{"formula": "amorphous Ga-Zn oxide (Ga:Zn = 5:1)", "case": "O atom (bonded to 3 Ga; 3.01 Å from the defect) at interstitial H (charge +1; as a hydroxyl; nearest metals Ga at 2.4 Å, Ga at 2.4 Å, Ga at 2.8 Å, Ga at 3.0 Å and Ga at 3.1 Å)", "xc": "r²SCAN", "remark": "such values missed their lab check; a learned potential made the glass", "quadrupole coupling C_Q of ¹⁷O [MHz]": 4.58, "field-gradient asymmetry η": 0.34}
{"formula": "amorphous In-Ga-Zn oxide (In:Ga:Zn = 1:4:1)", "case": "O atom (bonded to 1 In, 2 Ga and 1 Zn at 1.95 to 2.33 Å), defect-free, quenched sample 7", "xc": "LAK on r2SCAN geometries", "remark": "such values missed their lab check; a learned potential made the glass", "quadrupole coupling C_Q of ¹⁷O [MHz]": 1.45}
{"formula": "a-GaZnO (Ga:Zn = 2:1)", "case": "O atom (bonded to 1 Ga and 3 Zn; 3.51 Å from the defect) at an O vacancy (charge 0; the missing O was bonded to 2 Ga and 1 Zn; nearest metals Ga at 1.5 Å, Ga at 1.5 Å, Zn at 2.3 Å, Ga at 2.9 Å and Ga at 3.3 Å)", "xc": "HSE06 on r2SCAN geometries", "remark": "such values missed their lab check; a learned potential made the glass", "quadrupole coupling C_Q of ¹⁷O [MHz]": 2.83}
{"formula": "amorphous In-Zn oxide (In:Zn = 5:1)", "case": "O atom (bonded to 3 In at 2.09 to 2.19 Å) (the lower in coupling of 2 such), defect-free, quenched sample 7", "xc": "r2SCAN with semicore states", "remark": "such values missed their lab check; a learned potential made the glass", "quadrupole coupling C_Q of ¹⁷O [MHz]": -2.67}
{"formula": "a-InZnO (In:Zn = 2:1)", "case": "O atom (neighbours In at 2.13 Å (which has 6 O), In at 2.13 Å (4 O), In at 2.17 Å (5 O), In at 2.39 Å (6 O); 2.36 Å from the defect) at an O vacancy (charge 0; the missing O was bonded to 3 In; nearest metals In at 1.6 Å, In at 2.0 Å, In at 2.1 Å, Zn at 3.6 Å and Zn at 3.6 Å)", "xc": "LAK on r2SCAN geometries", "remark": "such values missed their lab check; a learned potential made the glass", "quadrupole coupling C_Q of ¹⁷O [MHz]": 3.02, "field-gradient asymmetry η": 0.76}
{"formula": "a-InZnO (In:Zn = 1:3)", "case": "O atom (bonded to 1 In and 3 Zn at 1.90 to 2.17 Å), melt-quench model no. 5, without defects", "xc": "r2SCAN with semicore states", "remark": "such values missed their lab check; a learned potential made the glass", "quadrupole coupling C_Q of ¹⁷O [MHz]": 1.05}
{"formula": "amorphous In-Ga-Zn oxide (In:Ga:Zn = 5:1:6)", "case": "O atom (bonded to 2 In and 2 Zn; 2.84 Å from the defect) at an O vacancy holding one H (charge -1; as H on metal; the missing O was bonded to 2 In and 2 Zn; nearest metals Zn at 2.0 Å, In at 2.0 Å, Zn at 2.2 Å, In at 2.4 Å and Zn at 3.1 Å)", "xc": "r²SCAN", "remark": "such values missed their lab check; a learned potential made the glass; it may ionize in a larger cell; metals trap two of the electrons, and in HSE06 such forms are almost never as stable as charge +1", "quadrupole coupling C_Q of ¹⁷O [MHz]": -1.51, "field-gradient asymmetry η": 0.82}
{"formula": "a-InGaO (In:Ga = 3:1)", "case": "O atom (bonded to 4 In at 2.10 to 2.25 Å), melt-quench model no. 5, without defects", "xc": "LAK on r2SCAN geometries", "remark": "such values missed their lab check; a learned potential made the glass", "quadrupole coupling C_Q of ¹⁷O [MHz]": -2.10}
{"formula": "amorphous In-Ga oxide (In:Ga = 1:1)", "case": "O atom (bonded to 3 In and 1 Ga; 3.48 Å from the defect) at interstitial H (charge -1; as a hydroxyl; nearest metals In at 2.5 Å, In at 2.5 Å, In at 2.6 Å, In at 2.8 Å and Ga at 3.0 Å)", "xc": "LAK on r2SCAN geometries", "remark": "such values missed their lab check; a learned potential made the glass; metals trap two of the electrons, and in HSE06 such forms are almost never as stable as charge +1; includes a lasting rearrangement of the glass", "quadrupole coupling C_Q of ¹⁷O [MHz]": 1.83}
{"formula": "a-InGaO (In:Ga = 2:1)", "case": "O atom (bonded to 1 In and 2 Ga; 2.61 Å from the defect) at interstitial H (charge -1; as a hydroxyl; nearest metals Ga at 2.3 Å, Ga at 2.4 Å, In at 2.6 Å, In at 2.8 Å and Ga at 3.0 Å)", "xc": "LAK on r2SCAN geometries", "remark": "such values missed their lab check; a learned potential made the glass; it may ionize in a larger cell; metals trap two of the electrons, and in HSE06 such forms are almost never as stable as charge +1; includes a lasting rearrangement of the glass", "quadrupole coupling C_Q of ¹⁷O [MHz]": 3.65}
{"formula": "amorphous In-Ga-Zn oxide (In:Ga:Zn = 2:1:3)", "case": "O atom (bonded to 4 Zn; 3.78 Å from the defect) at an O vacancy holding two H (charge +2; as one H on metal and a hydroxyl; the missing O was bonded to 2 In and 2 Zn; nearest metals In at 2.1 Å, In at 2.2 Å, Zn at 2.6 Å, Zn at 3.1 Å and Zn at 3.2 Å)", "xc": "LAK on r2SCAN geometries", "remark": "such values missed their lab check; a learned potential made the glass; the sign means little, as η is near 1", "quadrupole coupling C_Q of ¹⁷O [MHz]": 1.34}
{"formula": "a-GaZnO (Ga:Zn = 1:5)", "case": "O atom (bonded to 4 Zn at 1.94 to 2.07 Å), melt-quench model no. 4, without defects", "xc": "LAK on r2SCAN geometries", "remark": "such values missed their lab check; a learned potential made the glass", "quadrupole coupling C_Q of ¹⁷O [MHz]": -1.50}